Simulation summary

Formula & Space group & Case & Method & Remark & Result \\
\hline
NaHgPbSb & F$\bar{4}$3m, #216 & - & vdW-DF3-opt2 & - & polycrystalline longitudinal sound velocity 2.443 km s⁻¹; aggregate shear-wave velocity V$_{S}$ 1.100 km s⁻¹; elastic Debye temperature θ$_{D}$ 121.5 K \\
ZnMg$_{4}$S$_{2}$Se$_{3}$ & I$\bar{4}$m2, #119 & - & HSE & - & theoretical band gap 3.6 eV \\
ordered AlSb$_{0.5}$P$_{0.5}$ & I$\bar{4}$2d, #122 & at 1 GPa & r²SCAN & - & strong optical absorption onset E$_{onset}$ at 10 μm⁻¹ 2.672 eV; reflectance R at λ = 589 nm 30.43 %; index of refraction at 589 nm 3.450; extinction coefficient κ (λ = 589 nm) 0.185; index of refraction at 193 nm 1.300; extinction coefficient κ (λ = 193 nm) 2.540 \\
NbRu$_{3}$ & I4/mmm, #139 & -2.4% axial strain in the [001] direction & r2SCAN+rVV10 & - & volume 14 Å3/atom \\
LaMn2 & Fd-3m & - & SevenNet-l3i5 (machine-learned potential) & not the ground state; without LO-TO splitting & highest optical phonon frequency at Γ 155 cm⁻¹ \\
LuNiC$_{2}$ & P4/nmm, #129 & - & PBEsol+DMFT & - & largest persistent d-electron local moment in the paramagnet 0.060 Bohr magnetons; largest instantaneous d-shell magnetic moment 1.041 Bohr magnetons; m*/m$_{band}$ 1.172 \\
MnGa$_{4}$ & Im$\bar{3}$m, #229 & - & r²SCAN & - & volume 17 Å3/atom \\
TaW$_{8}$ & I4/mmm, #139 & - & r²SCAN & - & density 18.85 g/cm³; mean distance to the closest neighbouring atom 2.740 Å; a-axis length 9.559 Å; length of lattice vector c 3.185 Å; mean distance d$_{avg}$ of the 8 nearest atoms from the Ta site 2.780 Å \\
Y2ScTiO6 & R-3 & - & GW (G₀W₀@HSE06) & - & median ħω of optical transitions 10.43 eV \\
GeC & P3m1 & at 4 GPa & HSE & - & a-axis length 3.202 Å; length of lattice vector c 36.67 Å; density 6.045 g/cm³; mean distance to the closest neighbouring atom 1.961 Å; minimum distance from Ge to its nearest neighbors 1.960 Å; largest Ge–ligand distance in the first coordination shell 1.970 Å \\
Gd$_{3}$In$_{3}$Si & Imm2, #44 & - & r2SCAN+SOC & - & mean density of states in a window of roughly ±0.2 eV centred on E$_{F}$ 0.452 states/eV per atom; maximum local spin moment 6.993 Bohr magnetons; maximum magnitude of the site-projected orbital moment 0.029 Bohr magnetons \\
Pb$_{5}$MgSe$_{3}$Te$_{3}$ & P3m1, #156 & - & GFN1-xTB (tight binding) & without LO-TO splitting & highest optical phonon frequency at Γ 198 cm⁻¹ \\
KNaMgCdBi$_{2}$ & Pmm2, #25 & - & SCAN+rVV10 & - & theoretical band gap 0.0 eV \\
Hg$_{2}$Ga$_{3}$AlIn$_{2}$ & Immm, #71 & - & GGA-PBEsol & - & volume 21 Å3/atom \\
CrMnAl$_{2}$ & P4/mmm, #123 & - & HSEsol & doubtful & bulk modulus B$_{0}$ 76 GPa \\
CsReF$_{6}$ & R$\bar{3}$, #148 & - & GGA-PBEsol & - & formation enthalpy -2.4 eV atom⁻¹ \\